Computed values

hybrid DFT (HSE06) run on K3AuS2 (R32) finished: effective mass of electrons = 0.54 m₀